First-principles data

| crystal | symmetry | method | remark | energy relative to the composition-weighted average of WTi2SiC4 and NbTi2SiC4 in their Pm forms [meV atom⁻¹] |
|---|---|---|---|---|
| Ti4WNbSi2C8 | Pm, monoclinic | r2SCAN | doubtful: the cell and its end members may not have kept one structure | -4.774 |